Calculated properties

| crystal | space group | system | functional | ionization potential [eV] |
|---|---|---|---|---|
| MgCaGe2Si2(11-20) surface | No. 160 | slab thickness = 3.8 Å | DFT-r2SCAN | 4.08 |